DFT results

Se + Ag system (two neutral atoms in free space), lowest-lying state found, measured from the free-atom dissociation limit by scalar-relativistic r2SCAN (remark: not checked against measurements) -> E$_{int}$ at R = 2.2 Å -2.070 eV
Si + Ni system (two neutral atoms in free space), lowest-lying state found, measured from the free-atom dissociation limit by scalar-relativistic MP2 (remark: not checked against measurements) -> E$_{int}$ at R = 1.2 Å 16.72 eV
N + Na system (two neutral atoms in free space), lowest-lying state found, measured from the free-atom dissociation limit by scalar-relativistic PBE0 (remark: not checked against measurements) -> E$_{int}$ at R = 1.3 Å 6.796 eV, E$_{int}$ at R = 1.4 Å 4.546 eV, E$_{int}$ at R = 1.5 Å 2.509 eV, E$_{int}$ at R = 1.6 Å 1.167 eV, E$_{int}$ at R = 1.8 Å -0.195 eV, E$_{int}$ at R = 2 Å -0.890 eV
Mg + Sn system (two neutral atoms in free space), lowest-lying state found, measured from the free-atom dissociation limit by scalar-relativistic Hartree-Fock (remark: not checked against measurements) -> E$_{int}$ at R = 1.8 Å 6.090 eV, E$_{int}$ at R = 2 Å 2.765 eV, E$_{int}$ at R = 2.2 Å 0.938 eV, E$_{int}$ at R = 2.4 Å 0.005 eV